tetragonal Nd10S19 in P42/n, no. 86, H interstitial by HSE06 (remark: further charges may be stable; 4f levels left out) => (-1/+1) charge transition level above the VBM 1.12 eV, (-1/+1) charge transition level below the CBM 0.07 eV
MgHf2O5 in Cmcm, Mg on Hf's site by r2SCAN with HSE06 band edges (remark: further charges may be stable) => (-1/0) charge transition level above the VBM 1.77 eV, (-1/0) charge transition level below the CBM 4.68 eV, (-2/-1) charge transition level above the VBM 1.87 eV, (-2/-1) charge transition level below the CBM 4.58 eV
anti-ReO3 Cu3N, Si incorporated on the N sublattice by HSE06 => (0/+1) charge transition level above the VBM 0.85 eV, (0/+1) charge transition level below the CBM 0.02 eV
monoclinic Sr2CN2Cl2 in C2/m, no. 12, N vacancy defect by DD-RSH-CAM => (-3/-2) charge transition level above the VBM 6.94 eV, (-3/-2) charge transition level below the CBM 0.18 eV
YOF in Pnma, N on O's site by r2SCAN with HSE06 band edges => (+2/+3) charge transition level above the VBM 1.39 eV, (+2/+3) charge transition level below the CBM 5.26 eV, (-1/0) charge transition level above the VBM 2.38 eV, (-1/0) charge transition level below the CBM 4.28 eV
monoclinic InZnAgTe3 in Cm, no. 8, Sn incorporated on the In sublattice by r2SCAN+rVV10 with HSE06 band edges => (0/+1) charge transition level above the VBM 0.65 eV, (0/+1) charge transition level below the CBM 0.37 eV, (-1/0) charge transition level above the VBM 0.85 eV, (-1/0) charge transition level below the CBM 0.17 eV
rhombohedral LiAsF6 in R-3, no. 148, S incorporated on the F sublattice by DD-RSH-CAM (remark: further charges may be stable) => (+1/+3) charge transition level above the VBM 5.97 eV, (+1/+3) charge transition level below the CBM 7.58 eV, (0/+1) charge transition level above the VBM 7.19 eV, (0/+1) charge transition level below the CBM 6.36 eV, (-1/0) charge transition level above the VBM 9.57 eV, (-1/0) charge transition level below the CBM 3.98 eV
hexagonal antiperovskite Ba3SbN in P63/mmc, no. 194, C incorporated on the N sublattice by HSE06 => (+2/+3) charge transition level above the VBM 0.69 eV, (+2/+3) charge transition level below the CBM 0.74 eV